Crystal, Case, Functional, Remark, ¹⁷O NMR quadrupolar coupling parameter C_Q [MHz], η (EFG)
amorphous InGaZnO4, "O atom (bonded to 2 In, 1 Ga and 1 Zn; 3.01 Å from the defect) at an O vacancy holding one H (charge -1; as H on metal; the missing O was bonded to 3 In and 1 Ga; nearest metals In at 2.1 Å, In at 2.3 Å, Ga at 2.4 Å, In at 2.6 Å and Ga at 3.7 Å)", r²SCAN, "such values missed their lab check; a learned potential made the glass; metals trap two of the electrons, and in HSE06 such forms are almost never as stable as charge +1", -1.50, 0.66